Calculated properties

cubic LaN(100)/monoclinic BiVO<sub>4</sub>(010) was studied in r2SCAN+rVV10, where its work per unit area to separate the interface into two free surfaces equals 1.11 J/m2, its closest atomic contact across the interface equals 2.54 Å and its interface dipole Δ equals -2.38 eV.
cubic YB<sub>6</sub>(111)/bcc W(111) was studied in r2SCAN+rVV10, where its work per unit area to separate the interface into two free surfaces equals 3.44 J/m2, its closest atomic contact across the interface equals 2.07 Å and its work function difference (YB<sub>6</sub> minus W) equals -0.242 eV.
the hexagonal Cr<sub>2</sub>AlC(0001)/hexagonal CaAgP(10-10) contact was studied in r2SCAN+rVV10 with HSE06 band edges (remark: this method failed a lab check: a barrier's change between two metals on one substrate), where its Schottky barrier Φ<sub>n</sub> equals -0.0365 eV and its Schottky barrier Φ<sub>p</sub> equals 0.178 eV.
Within r2SCAN+rVV10, MAX-phase Zr<sub>2</sub>InN(0001)/tetragonal Sn(110), coincidence cell 4 is found to have a work per unit area to separate the interface into two free surfaces of 3.02 J/m2, a closest atomic contact across the interface of 2.89 Å and a work function difference (Zr<sub>2</sub>InN minus Sn) of 0.0590 eV.
Within r²SCAN, rhombohedral La3 O6 Y1 (space group R-3) is found to have a magnetization M of 0.00 μB per atom.
Within r2SCAN+rVV10, tetragonal AlGaAs<sub>2</sub>(001) [zincblende (100)]/cubic ZnS(110) is found to have a work per unit area to separate the interface into two free surfaces of 0.518 J/m2, a closest atomic contact across the interface of 2.27 Å and an interface dipole Δ of -0.429 eV.
Within r2SCAN+rVV10, hexagonal Zr(0001)/cubic InP(111)A, coincidence cell 3 (remark: this method failed a lab check: work of separation) is found to have a work per unit area to separate the interface into two free surfaces of 2.94 J/m2.
Sr3Au on amorphous ZrO2 was studied in r2SCAN with HSE06 band edges (remark: a learned potential made the glass; doubtful), where its Schottky barrier Φ<sub>p</sub> equals 4.42 eV.
the orthorhombic ZrGe<sub>2</sub>(010)/tetragonal ZrO<sub>2</sub>(100) contact was studied in r2SCAN+rVV10 with HSE06 band edges (remark: this method failed a lab check: a barrier's change between two metals on one substrate), where its Schottky barrier Φ<sub>n</sub> equals 1.18 eV and its Schottky barrier Φ<sub>p</sub> equals 4.52 eV.
trigonal Ge3 Se1 Te2 (space group P3m1) was studied in r2SCAN+rVV10, where its calculated energy band gap equals 0.57 eV.
monoclinic Ba<sub>3</sub>P<sub>14</sub>(010)/cubic MgSe<sub>2</sub>(100) was studied in r2SCAN+rVV10 with HSE06 band edges, where its VBO (Ba<sub>3</sub>P<sub>14</sub> − MgSe<sub>2</sub>) equals -0.120 eV and its CBO (Ba<sub>3</sub>P<sub>14</sub> − MgSe<sub>2</sub>) equals -0.350 eV.
P63/mmc Zr2InN(0001) on Fm-3m HoN(100) was studied in r2SCAN+rVV10 with HSE06 band edges (remark: this method failed a lab check: a barrier's change between two metals on one substrate; 4f levels left out), where its Schottky barrier Φ<sub>n</sub> equals -0.487 eV and its Schottky barrier Φ<sub>p</sub> equals 1.32 eV.
hexagonal Nd(0001)/orthorhombic RuGa<sub>2</sub>(010) was studied in r2SCAN+rVV10 (remark: this method failed a lab check: work of separation), where its work per unit area to separate the interface into two free surfaces equals 2.98 J/m2.
orthorhombic BaSiN<sub>2</sub>(010)/rhombohedral ZnPtF<sub>6</sub>(01-12) was studied in r2SCAN+rVV10, where its work per unit area to separate the interface into two free surfaces equals 1.39 J/m2, its closest atomic contact across the interface equals 2.49 Å and its interface dipole Δ equals -5.25 eV.
Within r2SCAN+rVV10, cubic YP(100)/perovskite SrBiO<sub>3</sub>(010) is found to have a closest atomic contact across the interface of 1.72 Å and an interface dipole Δ of -0.0111 eV.
Within r2SCAN+rVV10 with HSE06 band edges, trigonal Nd<sub>2</sub>O<sub>2</sub>Se(0001)/α-SrUO<sub>4</sub>(01-12) (remark: 4f levels left out) is found to have a VBO (Nd<sub>2</sub>O<sub>2</sub>Se − SrUO<sub>4</sub>) of 1.82 eV and a CBO (Nd<sub>2</sub>O<sub>2</sub>Se − SrUO<sub>4</sub>) of 1.44 eV.
Within r2SCAN+rVV10, body-centered tetragonal In(101)/orthorhombic PtGe<sub>2</sub>(110), coincidence cell 2 is found to have a work per unit area to separate the interface into two free surfaces of 1.23 J/m2, a closest atomic contact across the interface of 2.72 Å and a work function difference (In minus PtGe<sub>2</sub>) of -0.505 eV.
Within r2SCAN+rVV10, rhombohedral Bi(0001)/tetragonal SrMoO<sub>4</sub>(001) is found to have a closest atomic contact across the interface of 3.13 Å and an interface dipole Δ of -0.112 eV.
Within r2SCAN+rVV10 with HSE06 band edges, P2/c YTaO4(11-1) on Fm-3m CaO(100) is found to have a VBO (YTaO<sub>4</sub> − CaO) of -0.738 eV and a CBO (YTaO<sub>4</sub> − CaO) of -0.417 eV.
Within r2SCAN+rVV10, tetragonal FePt(101)/monoclinic SrAl<sub>4</sub>O<sub>7</sub>(100) is found to have a closest atomic contact across the interface of 1.86 Å and an interface dipole Δ of 1.97 eV.
Experimentally, Sc on Si has a Schottky barrier for electrons of 0.3 eV (lightly doped n-type, diode saturation current). Experimentally, Sc on Si (amorphous, a-Si:H) has a Schottky barrier for holes of 0.97 eV (film, hydrogenated amorphous Si, p-type, no intentional insulating layer, dark I-V). Within r2SCAN with HSE06 band edges, Sc on a Si(110) substrate is found to have a Schottky barrier Φ<sub>n</sub> of 0.361 eV and a Schottky barrier Φ<sub>p</sub> of 0.757 eV.
Within r2SCAN+rVV10, trigonal La<sub>2</sub>O<sub>2</sub>Se(01-11)/tetragonal BaTiO<sub>3</sub>(100) is found to have a work per unit area to separate the interface into two free surfaces of 1.50 J/m2, a closest atomic contact across the interface of 1.96 Å and an interface dipole Δ of -0.800 eV.
Fd-3m ZnGa2O4(100) on R-3m NaInSe2(10-14) was studied in r2SCAN+rVV10 with HSE06 band edges, where its VBO (ZnGa<sub>2</sub>O<sub>4</sub> − NaInSe<sub>2</sub>) equals -1.99 eV and its CBO (ZnGa<sub>2</sub>O<sub>4</sub> − NaInSe<sub>2</sub>) equals 0.651 eV.
Within r2SCAN+rVV10, Fm-3m Au(111) on R-3m RbLuO2(0001) (remark: this method failed a lab check: work of separation) is found to have a work per unit area to separate the interface into two free surfaces of 0.576 J/m2.
I4/mmm In(110) on Pnma Pd3B(010), fit 4 was studied in r2SCAN+rVV10, where its work per unit area to separate the interface into two free surfaces equals 2.82 J/m2, its closest atomic contact across the interface equals 2.68 Å and its work function difference (In minus Pd<sub>3</sub>B) equals -0.273 eV.
the hexagonal C(0001)/scheelite-type CaZnF<sub>4</sub>(101) contact was studied in r2SCAN+rVV10 with HSE06 band edges (remark: this method failed a lab check: a barrier's change between two metals on one substrate), where its Schottky barrier Φ<sub>n</sub> equals 2.26 eV and its Schottky barrier Φ<sub>p</sub> equals 5.56 eV.
Fm-3m RbF(100) on Fm-3m ScN(100) was studied in r2SCAN+rVV10, where its work per unit area to separate the interface into two free surfaces equals 0.329 J/m2, its closest atomic contact across the interface equals 2.26 Å and its interface dipole Δ equals -2.45 eV.
Within r2SCAN+rVV10, cubic CoGa(110)/trigonal La<sub>2</sub>O<sub>3</sub>(01-11) (remark: this method failed a lab check: work of separation) is found to have a work per unit area to separate the interface into two free surfaces of 1.09 J/m2.
Mo on BAs(001) was studied in r²SCAN, where its interfacial energy γ equals 1.50 J/m2.
orthorhombic Ca1 Sc2 Te4 (space group Pnma) was studied in r²SCAN, where its modulus of rigidity equals 24 GPa and its elastic modulus equals 61 GPa.
the hexagonal Mg(0001)/hexagonal MoSe<sub>2</sub>(0001) contact was studied in r2SCAN+rVV10 with HSE06 band edges (remark: this method failed a lab check: a barrier's change between two metals on one substrate), where its Schottky barrier Φ<sub>n</sub> equals 0.508 eV and its Schottky barrier Φ<sub>p</sub> equals 0.893 eV.
fcc Pt(111)/bcc Li(110), coincidence cell 4 was studied in r2SCAN+rVV10, where its work per unit area to separate the interface into two free surfaces equals 3.40 J/m2, its closest atomic contact across the interface equals 2.48 Å and its work function difference (Pt minus Li) equals 2.55 eV.